Computed values

compound & symmetry & functional & result \\
\hline
Ca$_{2}$MnRh$_{4}$As$_{3}$ & P-4m2 & r2SCAN & minimum Rh–As interatomic distance 2.39 angstrom; minimum Mn–Rh interatomic distance 2.48 angstrom; minimum Ca–As interatomic distance 3.15 angstrom \\
KBeUS$_{4}$ & P2$_{1}$/m & r2SCAN & minimum Be–S interatomic distance 2.08 angstrom; minimum U–S interatomic distance 2.57 angstrom; minimum K–S interatomic distance 3.13 angstrom \\
Sm$_{2}$(CN$_{2}$)NCl & Cmmm & r2SCAN & minimum C–N interatomic distance 1.22 angstrom; minimum Sm–N interatomic distance 2.26 angstrom; minimum Sm–Cl interatomic distance 3.18 angstrom \\
Ag$_{2}$Au$_{2}$Zn$_{5}$ & C2/m & r2SCAN & closest Zn–Zn contact distance 2.56 angstrom; minimum Au–Zn interatomic distance 2.61 angstrom; minimum Ag–Zn interatomic distance 2.71 angstrom \\